Formula, Symmetry, Case, Functional, Lowest zone-centre optic mode frequency (negative when imaginary) [cm-1]
ordered Ga₀.₆Al₀.₄As₀.₆P₀.₄, "Cm, no. 8", +1.5% [001]/[010] shear strain, DFT-HSE06, 74.72